Calculated properties

We ran r2SCAN+rVV10 on V$_2$NiMnO$_7$ (C2, No. 5) (remark: not the ground state) and found that its hole mass (harmonic mean over directions) is 1.848 m_e and its largest spin moment on one atom is 4.135 μB.

When the In$_3$BAs$_2$Sb$_2$ (010) surface (Cm, No. 8) (10.5 Å film) is calculated with DFT-r2SCAN, the ionization potential is 4.9 eV.

We ran r2SCAN+SOC on AlHf$_4$P (P4/mcc, No. 124) and found that its density of states within about 0.4 eV of the Fermi level is 0.569 states/eV per atom.

We ran DFT-r2SCAN on the BiAlCa$_2$O$_6$ (010) surface (P2$_1$/c, No. 14) (5.6 Å film) and found that its electron affinity is 4.0 eV.

When the (100) surface of Pb4SnS5 (I4/m) (4.6 Å film) is calculated with DFT-HSE06, the surface energy is 0.3 J/m².

We ran r2SCAN0 on Sn substituting for As (site 1 of 3) in Pb2As3O6Br (P21/m) (1 in 12) (remark: doubtful) and found that its calculated widest gap near the Fermi level is 2.586 eV.

We ran r2SCAN+rVV10 on neutral Rh$_\text{Sn}$ in SnRh$_2$Cr (I4/mmm, No. 139) (32-atom cell) and found that its spin polarisation near the Fermi level is -8.82 %, its net spin moment of the cell is 2.106 μB and its largest spin moment on one atom is 3.277 μB.

When the MgCa$_2$O$_3$ (11$\bar{2}$0) surface (P$\bar{3}$m1, No. 164) (6.5 Å film) is calculated with DFT-HSE06, the electron affinity is 1.2 eV.